At the DFT (r2SCAN) level, a Mg(Ti) center in anatase (titanium dioxide) (net spin 1 μB at charge +1 and 0 μB at charge 0) (remark: the same atoms are lower as another defect) shows a mass-weighted displacement ΔQ between the charge states (+1/0) of 2.24 amu^½ Å and a largest displacement of an atom between the charge states (+1/0) of 0.17 Å.